Computed values

We ran r2SCAN on HSE06 geometries on the Mg–Mn complex (Mg_Ga–Mn_Ga) in gallium nitride GaN (charge 0, spin 3/2, about Cs symmetry, nucleus: Ga with 4 N at 1.93 to 2.01 Å, 3.18 Å from the atom with the most spin) (remark: the isotropic part lacks core polarization; in a test radical the isotropic part was over 25% off the all-electron value) and found that its isotropic ⁶⁹Ga hyperfine coupling a is 19.4 MHz and its axial ⁶⁹Ga hyperfine coupling b (A∥ = a + 2b) is 1.00 MHz.
We ran HSE06 on the Be–Si complex (Be_Ga–Si_Ga) in β-Ga2O3 (charge +1, spin 1/2, on the Ga site with 4 O at a mean 1.84 Å and the Ga site with 4 O at a mean 1.84 Å, about Cs symmetry, nucleus: Ga with 6 O at 1.90 to 2.06 Å, 2.06 Å from the atom with the most spin, mean of 2 alike) (remark: the isotropic part lacks core polarization) and found that its isotropic ⁶⁹Ga hyperfine coupling a is -56.7 MHz and its axial ⁶⁹Ga hyperfine coupling b (A∥ = a + 2b) is -0.91 MHz.